Simulation summary

At the rVV10 level, Fe2LaSi2(100) in I4/mmm (8.1 Å thick film) (remark: doubtful) shows a work function of 4.30 eV.
According to PBE+D3(BJ), a 2D sheet of S4SnV in P2/m (number of layers: 1) has a work function of 5.96 eV.
At the DFT (PBE) level, a (100) film of ZrTiSi2 (about 10 Å thick (on the ordered crystal's own axes), with Nb for the outermost Zr) shows a work function of 4.02 eV.
At the DFT-LDA level, the (100) surface of Cu3Al in Pmmn (8.3 Å film) shows a work function of 5.06 eV.
According to DFT (PBEsol), Zn(In) in a sheet of indium(II) telluride (1 of 18 replaced) has a work function of 5.18 eV.
According to DFT (PBE), CdCu2Sn(11-20) in P-6m2 (6.3 Å thick film) has a work function of 4.31 eV.
According to r2SCAN meta-GGA, RuB2-type osmium diboride(100) (8.7 Å thick film) has a work function of 5.05 eV.
According to DFT (PBEsol), the (001) surface of CoB in Pnma (7.8 Å film) has a work function of 5.19 eV.
At the DFT (PBE) level, a film with its surfaces parallel to the (111) planes of Ge2Ru (thickness ≈ 14 Å, Ag substituted for the outermost Ge) shows a work function of 4.02 eV.
According to DFT (PBE), Mn3Sn(0001) in P6_3/mmc (6.5 Å thick film) has a work function of 4.27 eV.
According to r2SCAN+rVV10, a 2D sheet of CuI8Ni3 in C2/m (2 layers thick) has a work function of 5.68 eV.
At the DFT (PBEsol) level, the (10-10) surface of VMoC2 in R-3m (3.5 Å film) shows a work function of 4.33 eV.